Simulation summary

SiH3(NMe2) adsorbed on hydroxylated anatase TiO2(001), with 4.7 terminal OH per nm², coverage 0.78 per nm², intact by r2SCAN+rVV10 (remark: the real surface's reconstruction is left out) -> energy cost of deforming the surface to its adsorbed geometry 1.45 eV, deformation energy of the adsorbate 2.34 eV, ΔE$_{int}$ of the deformed adsorbate and slab -4.84 eV, nonlocal correlation contribution to the adsorption energy (dispersion) -0.51 eV